DFT results

RbMn₂AsO (#107); r²SCAN; formation energy: -1.02 eV/atom